- Ru(0001), with a quarter layer of O in hcp hollows (2×2), F atom (in a molecule with no bond to the surface; bonded to Cl; F-Cl 1.67 Å) of intact adsorbed ClF3, coverage 0.99 per nm²: r2SCAN ΔSCF on r2SCAN+rVV10 geometries (remark: its lab check passed, but had no case like this; partly dissociated, with a bond stretched by over 18%; at best metastable, as a reacted form is lower; a charge-transfer final state, so the main line may lie higher) F 1s core-level binding energy (CLBE, Fermi-level reference, aligned to one measured peak) 683.61 eV
- Si(111), with one H on each top Si atom, F atom (in F2N; bonded to N; one of 2 alike) of reacted NF3 (split into F2N (on Si) and F (on Si)), coverage 0.87 per nm²: PBEsol ΔSCF on r2SCAN+rVV10 geometries (remark: other products may be lower; less sure, as electrons probably drifted into a level that the hole pulls down) binding energy Eb of the fluorine 1s level with respect to the vacuum level of the surface without adsorbates (calibrated to one measured line) 690.51 eV
- bare monoclinic-phase HfO2 (-111) substrate, F atom (in F5W; bonded to W, and to Hf of the surface; one of 2 alike) of reacted WF6 (split into F5W (on Hf and O) and F (on Hf)), surface coverage 0.76 nm⁻²: HSE06 ΔSCF on r2SCAN+rVV10 geometries (remark: its lab check passed, but had no case like this; other products may be lower) binding energy Eb of the fluorine 1s level with respect to the vacuum level of the surface without adsorbates (calibrated to one measured line) 689.57 eV
- amorphous Si3N4 with 4.3 NH2 and 4.3 NH per nm², F atom (in C4F5; bonded to C; F-C 1.37 Å; one of 3 alike) of reacted hexafluorobutadiene (split into C4F5 (on N) and F (on Si)), coverage 0.86 per nm²: PBEsol ΔSCF on r2SCAN+rVV10 geometries (remark: its lab check passed, but had no case like this; one small patch, and a learned potential made the glass; the surface is metastable, as it has a lower form; other products may be lower; less sure, as electrons probably drifted into a level that the hole pulls down) binding energy Eb of the fluorine 1s level with respect to the vacuum level of the surface without adsorbates (calibrated to one measured line) 690.95 eV
- amorphous SiO2 with 4.1 Si-CH3 per nm², F atom (in C4F5; bonded to C; F-C 1.30 Å) of reacted hexafluorobutadiene (split into C5H3F5 (with CH3 from the slab, with no bond to the surface) and F (on Si)), coverage 0.69 per nm²: PBEsol ΔSCF on r2SCAN+rVV10 geometries (remark: its lab check passed, but had no case like this; one small patch, and a learned potential made the glass; other products may be lower) binding energy Eb of the fluorine 1s level with respect to the vacuum level of the surface without adsorbates (calibrated to one measured line) 693.55 eV
- amorphous Al2O3 surface with OH at an areal density of 7.2 nm⁻², F atom (bonded to Mo; accepting an H bond from O; F-Mo 1.89 Å; one of 4 alike) of intact adsorbed MoF6, surface coverage 0.90 nm⁻²: r2SCAN ΔSCF on r2SCAN+rVV10 geometries (remark: its lab check passed, but had no case like this; one small patch, and a learned potential made the glass; the surface is metastable, as it has a lower form; includes a rearrangement of the slab; at best metastable, as a reacted form is lower; a bond of the surface opens) binding energy Eb of the fluorine 1s level with respect to the vacuum level of the surface without adsorbates (calibrated to one measured line) 690.10 eV
- bare, unpassivated amorphous InGaZnO4, F atom (bonded to Xe, and to Ga of the surface) of intact adsorbed XeF2, surface coverage 0.86 nm⁻²: r2SCAN ΔSCF on r2SCAN+rVV10 geometries (remark: its lab check passed, but had no case like this; one small patch, and a learned potential made the glass; at best metastable, as a reacted form is lower; less sure, as electrons probably drifted into a level that the hole pulls down) binding energy Eb of the fluorine 1s level with respect to the vacuum level of the surface without adsorbates (calibrated to one measured line) 691.18 eV
- bare Mo(110), F atom (bonded to W, and to Mo of the surface; one of 3 alike) of intact adsorbed WF6, coverage 0.89 per nm²: RPBE ΔSCF on r2SCAN+rVV10 geometries (remark: its lab check passed, but had no case like this; partly dissociated, with a bond stretched by over 18%; at best metastable, as a reacted form is lower) F 1s core-level binding energy (CLBE, Fermi-level reference, aligned to one measured peak) 684.72 eV